Computed values

rSCAN run on Pb6Cd2TeSSe6 (I4mm) (remark: doubtful: it includes the strain energy of another functional's geometry) finished: Pb₃CdSSe₃–Pb₃CdTeSe₃ mixing energy (P4mm endmembers as reference) = 5.328 meV per atom